Computed values

According to PET-MAD (a learned potential), the Mo Σ17(410) GB (configuration 2) with C interstitials in positions 1 and 2 and O substituting for Mo at the compressed site has a segregation energy per point defect of -2.07 eV and an excess volume ΔV/A of 0.499 Å.
At the PET-MAD (a learned potential) level, a Σ19(116) grain boundary in Mo with its roomy atom taken out, in a 2-fold cell shows a segregation energy per point defect of -0.172 eV, an E_GB of 2.53 J m⁻² and an excess volume ΔV/A of 0.449 Å.
According to PET-MAD (a learned potential), the Ru Σ7(0001) twist grain boundary with C at interstitial site 3 has a segregation energy per point defect of -0.949 eV and an excess volume ΔV/A of 0.228 Å.
At the DFT (r2SCAN) level, a Ru (31-40) grain boundary with C at interstitial site 1 and O at interstitial site 2 shows a segregation energy per point defect of -1.43 eV, an E_GB of 0.844 J m⁻², an excess volume ΔV/A of 0.577 Å and an area-specific resistance of 1.091 fΩ m².
According to PET-MAD (a learned potential), a Σ17(410) grain boundary in Ir with Cl in hole 1 and Cl for its tight atom has a segregation energy per point defect of -1.25 eV and an excess volume ΔV/A of 1.50 Å.
At the PET-MAD (a learned potential) level, a Σ5 twist (100) grain boundary in Cu with its tight atom taken out, in a 2-fold cell shows a segregation energy per point defect of -0.0734 eV, an E_GB of 1.09 J m⁻² and an excess volume ΔV/A of 0.395 Å.
According to PET-MAD (a learned potential), a Σ9(114) grain boundary in Cu with S in hole 1 and its roomy atom taken out has a segregation energy per point defect of -0.552 eV and an excess volume ΔV/A of 0.825 Å.
According to DFT (r2SCAN), a Σ19(331) grain boundary in Cu, second form, with O in hole 1 has a segregation energy per point defect of -0.877 eV, an E_GB of 0.617 J m⁻², an excess volume ΔV/A of 0.394 Å and an area-specific resistance of 0.5587 fΩ m².
At the PET-MAD (a learned potential) level, a (10-14) GB in Ru interstitially doped with O at positions 1 and 3 shows a segregation energy per point defect of -1.64 eV, an E_GB of -0.339 J m⁻² and an excess volume ΔV/A of 0.596 Å.
According to PET-OMATPES (a learned potential), a Σ5(210) grain boundary in Co (structure 2) with S at interstitial site 1 has a segregation energy per point defect of -2.18 eV, an E_GB of -0.974 J m⁻² and an excess volume ΔV/A of 0.796 Å.
According to DFT (r2SCAN), the Cu Σ19(116) GB with one C atom in interstitial position 1 and another replacing Cu at the open site has a segregation energy per point defect of -1.45 eV, an E_GB of -0.378 J m⁻², an excess volume ΔV/A of 0.603 Å and an area-specific resistance of 0.3856 fΩ m².
According to PET-OMATPES (a learned potential), a Σ19(331) grain boundary in Co with N at interstitial site 1 has a segregation energy per point defect of -0.65 eV, an E_GB of 0.607 J m⁻² and an excess volume ΔV/A of 0.405 Å.
At the PET-MAD (a learned potential) level, the Ru (10-13) grain boundary with substitutional S at the loose site and substitutional O at the tight site shows a segregation energy per point defect of -0.555 eV, an E_GB of -0.176 J m⁻² and an excess volume ΔV/A of 1.16 Å.
At the PET-MAD (a learned potential) level, the S-segregated Σ5(310) boundary in W (interstitial position 1) shows a segregation energy per point defect of -3.13 eV, an E_GB of -1.00 J m⁻² and an excess volume ΔV/A of 0.746 Å.
According to DFT (r2SCAN), a Σ13(510) grain boundary in Rh with B in hole 3 and B for its tight atom has a segregation energy per point defect of -1.04 eV, an E_GB of 0.696 J m⁻², an excess volume ΔV/A of 0.528 Å and an area-specific resistance of 0.4728 fΩ m².
According to PET-MAD (a learned potential), Mo Σ5(310) GB + O_i (site 1) + O_i (site 2) has a segregation energy per point defect of -2.47 eV and an excess volume ΔV/A of 1.09 Å.